Q: What does r2SCAN+rVV10 give for trisilylamine adsorbed on Ru(0001), with a full layer of H in fcc hollows (undissociated, 0.99 molecules/nm²)?
A: The shortest nonbonded distance from adsorbate H to surface Ru is 3.36 Å.